Crystal  System  Method  Remark  BE(Cu 2p3/2) relative to the Fermi edge with single-line experimental calibration [eV]  Cu 2p3/2 relative binding energy (substrate line set to zero) [eV]
adsorbate-free Cu (100) facet  surface Cu atom (bonded to H and 8 Cu, and to Si of the adsorbate; 0.1 Å above the adsorbate-free surface's top heavy atom) beside reacted SiHCl3 (split into Cl2HSi (on Cu) and Cl (on Cu)), coverage 0.99 per nm²  PBEsol ΔSCF on r2SCAN+rVV10 geometries  its lab check passed, but had no case like this; other products may be lower  933.06  0.24